At the HSE06-D3(BJ)//r2SCAN+rVV10 level, a neutral Bi atom on P's site in H-terminated InP(001)-(2×2) (one H atom per surface dimer, 1.39 nm² supercell) (remark: r2SCAN+rVV10 missed its lab check) shows a segregation energy from the ninth atomic layer to the top atomic layer (a covered site) (negative if favourable) of 0.05 eV, a segregation energy from the ninth atomic layer to the top atomic layer (a threefold site next to one anion) (negative if favourable) of -1.08 eV, a segregation energy from the ninth atomic layer to the third atomic layer (negative if favourable) of -0.62 eV, a segregation energy from the ninth atomic layer to the fifth atomic layer (negative if favourable) of -0.05 eV and a segregation energy from the ninth atomic layer to the seventh atomic layer (negative if favourable) of -0.14 eV.